formula & symmetry & case & functional & result \\
\hline
ordered Ti$_{0.5}$Zr$_{0.5}$N & P-6m2 & on the lattice of HfZrN2 & GGA-PBE & DOS near E$_{F}$ (about ±0.2 eV) 0.330 states/eV per atom \\
Lu & P63/mmc & +2% uniaxial strain along [0001], other dimensions held & GGA-PBEsol & DOS near E$_{F}$ (about ±0.2 eV) 1.680 states/eV per atom; ⟨v$_{F}$⟩ 3.127 10⁵ m/s; orientationally averaged unscreened plasma frequency 4.262 eV; Drude ħω_p (ab-plane component) 3.616 eV; free-carrier plasma energy in the c direction 5.324 eV; ⟨ρλ⟩ (orientational average) 9.460 10⁻¹⁶ Ω m² \\